{"formula": "rhombohedral Ca2Ir3Sn", "sg": "No. 166", "xc": "HSE06", "density of states within about 0.2 eV of the Fermi level [states/eV per atom]": 0.484}
{"formula": "tetragonal CoGe2 (cobalt digermanide)", "sg": "No. 136", "xc": "PBEsol", "density of states within about 0.2 eV of the Fermi level [states/eV per atom]": 0.494, "shear modulus (Hill average) [GPa]": 53.45, "Young's modulus (Hill average) [GPa]": 140.1, "energy relative to the I4/mcm structure [meV/atom]": 85.45, "Poisson's ratio (Hill average)": 0.310}
{"formula": "orthorhombic BiNS2F6", "sg": "No. 65", "xc": "r²SCAN+D3(BJ)", "remark": "doubtful", "electron effective mass [m_e]": 1.96}
{"formula": "AgInTe2", "sg": "I-42d", "xc": "PET-OMAD-S+D3(BJ) (machine-learned potential)", "shear modulus (Hill average) [GPa]": 14.68, "Young's modulus (Hill average) [GPa]": 40.08, "elastic constant C11 [GPa]": 61.60, "elastic constant C12 [GPa]": 44.21, "elastic constant C13 [GPa]": 43.30, "elastic constant C33 [GPa]": 59.82}
{"formula": "NbFeAs", "sg": "P-62m", "xc": "PBEsol", "remark": "not the ground state", "lowest optical phonon at the zone centre (negative if imaginary) [cm⁻¹]": 84.12}
{"formula": "Tl3MnCl5", "sg": "I4/mcm", "xc": "PBEsol+DMFT", "largest lasting moment of a d shell in the paramagnet [μB]": 4.830, "largest instantaneous moment of a d shell [μB]": 4.848}
{"formula": "monoclinic Na2BiFeO4", "sg": "No. 10", "xc": "r²SCAN", "density [g/cm³]": 6.116, "mean distance to the nearest neighbour [Å]": 2.207, "lattice constant a [Å]": 5.730, "lattice constant b [Å]": 3.280, "lattice constant c [Å]": 5.738, "β of the conventional cell [°]": 109.3}
{"formula": "hexagonal ScAgNiGa", "sg": "No. 187", "xc": "PET-OMat-S (machine-learned potential)", "elastic Debye temperature [K]": 316.1}